When ordered NaTa0.5Nb0.5O3 [P4/mmm] is calculated with optB88-vdW, the electron effective mass is 0.40 m_e.
We ran LDA on CdVAsO6 [P-1] and found that its electron effective mass is 2.86 m_e.